Calculated properties

According to HISS, tetragonal Au$_{2}$InSb in P4/mmm has a calculated energy band gap of 0.00 eV.
According to r2SCAN+SOC, an orthorhombic Sn$_{2}$MgSb$_{2}$(110) slab in Cmc2$_{1}$ (9.1 Å thick) (remark: doubtful: it includes the strain energy of another functional's geometry) has a γ$_{surf}$ of 0.44 J/m2.
According to r²SCAN, the point defect B$_{i}^{0}$ in monoclinic Al$_{4}$Cu$_{3}$Pt$_{2}$ in P2/m (supercell size: 36 atoms) has a maximum host-atom displacement of 0.282 Å.
At the HISS+SOC level, monoclinic SnSr$_{2}$I$_{6}$ in C2/m shows a calculated energy band gap of 3.09 eV.
According to r²SCAN, monoclinic Mg$_{12}$B$_{23}$C in C2 (intermediate pair configuration) has a minimum distance between the two carbon atoms of 2.959 Å.
At the r²SCAN level, a neutral Pd-on-Ag antisite (site 2 of 2) in PdAg3 in Pmmn (32-atom cell) shows an average outward movement of the atoms coordinating the defect site of -0.016 Å and a maximum host-atom displacement of 0.022 Å.
According to HSE06, the point defect V$_{B}^{0}$ in orthorhombic Ir$_{5}$La$_{2}$B$_{4}$ in Fmmm (33-atom supercell, elemental reference states) (remark: doubtful: it includes the strain energy of another functional's geometry) has a formation enthalpy of 1.27 eV.
At the r2SCAN+rVV10 level, a tetragonal Ga$_{4}$Cr$_{2}$Sc(101) slab in I4/mmm (3.9 Å thick) (remark: doubtful: it includes the strain energy of another functional's geometry) shows a γ$_{surf}$ of 1.53 J/m2.